Computed values

formula  space group  system  functional  remark  result
rock-salt VC  Fm-3m  neutral H interstitial, 32-atom cell  PBE  -  density of states within about 0.4 eV of the Fermi level 0.494 states/eV per atom
BAlP₂  #160  (11-20) slab, film thickness 3.5 Å  revTPSS  doubtful: it includes the strain energy of another functional's geometry  surface energy 0.5 J/m2